tetragonal Li4TiH4 (space group I4/m) was studied in LDA, where its density of states N(E) averaged over approximately EF ± 0.2 eV equals 0.420 states/eV per atom, its spin polarization near the Fermi level equals 20.74 % and its max. atomic spin moment ms equals 1.260 Bohr magnetons.
rhombohedral GeNbO4 (space group R-3m) was studied in SCAN, where its density of states N(E) averaged over approximately EF ± 0.2 eV equals 0.264 states/eV per atom.
PbTiN2 (space group P-6m2) was studied in PBE, where its density of states N(E) averaged over approximately EF ± 0.2 eV equals 0.726 states/eV per atom, its average vF equals 2.893 10⁵ m/s, its spin polarization near the Fermi level equals 46.60 % and its max. atomic spin moment ms equals 0.722 Bohr magnetons.
Within LDA, monoclinic W3Ge2Si4 (space group Cm) (+0.75% biaxial strain in the (100) plane) (remark: doubtful) is found to have a density of states N(E) averaged over approximately EF ± 0.2 eV of 0.126 states/eV per atom.